Simulation summary

## boron antimonide, sheet
PET-OMat-S (machine-learned potential) results
remark: without LO-TO splitting
highest-frequency Γ mode without LO–TO splitting: 695 cm-1